WC-type TaN by GGA-PBEsol -> electronic density of states near the Fermi level (within about 0.2 eV) 0.033 states/eV per atom
LaNbO<sub>4</sub> (No. 4) by GGA-PBEsol -> mean bond length between the La site and its 7 nearest neighbours 2.466 angstrom
ScGa<sub>2</sub>BP<sub>4</sub> (No. 6), at a pressure of 8 GPa by GGA-PBE -> CBM effective mass 0.49 m0
Rb<sub>2</sub>MnSe<sub>2</sub> (No. 72), -1.2% biaxial strain parallel to (100) by GGA-PBE -> highest spin magnetic moment among all atomic sites 4.172 Bohr magnetons, E(ε) − E(0) 0.955 meV atom⁻¹, mean in-plane stress (negative in compression) -0.395 GPa
FeSe, sheet, -1.5% biaxial strain in its plane by PET-OMat-S (machine-learned potential) (remark: without LO-TO splitting) -> ω<sub>max</sub>(Γ) 330 cm-1
HfTiSi4 (F222), at 2.5 GPa by PET-OMat-S (machine-learned potential) -> volume per atom 15.0 Å³ per atom
Hg<sub>6</sub>S<sub>2</sub>Se<sub>3</sub>Te (No. 156), -1% biaxial strain parallel to (0001) by r²SCAN -> E(ε) − E(0) 1.454 meV atom⁻¹, mean in-plane stress (negative in compression) -0.804 GPa
Mg2GeSiN4 (Pc), +1.5% uniaxial strain along [100] by PET-OMat-S (machine-learned potential) -> volume per atom 11.6 Å³ per atom
HfTi<sub>2</sub>VS<sub>8</sub> (No. 3) by GGA-PBE -> net spin moment 0.08 μ_B/atom
CuAu-ordered GaAlAs<sub>2</sub>, +2% biaxial strain in (001), no Poisson relaxation by SCAN -> E(ε) − E(0) 9.498 meV atom⁻¹, mean in-plane stress (negative in compression) 3.160 GPa
beta-Sn<sub>3</sub>N<sub>4</sub>, -2% biaxial strain parallel to (0001) by HSEsol -> computed band gap E<sub>g</sub> 1.48 eV; vs lab value: unstrained Sn3N4 (γ, spinel, Fd-3m): band gap 1.55 eV
Cd5Hg3Te8 (Cm) by SCAN (remark: doubtful: it includes the strain energy of another functional's geometry) -> formation enthalpy -0.35 eV atom⁻¹